[r2SCAN] amorphous InGaZnO4 of low density (5.24 g/cm³), O atom (bonded to 2 In, 1 Ga and 1 Zn at 1.86 to 2.41 Å), defect-free, quenched sample 7 (remark: such values missed their lab check; a learned potential made the glass): ¹⁷O quadrupole coupling C_Q (eQV_zz/h) = 3.09 MHz, asymmetry parameter of the nuclear quadrupole interaction = 0.61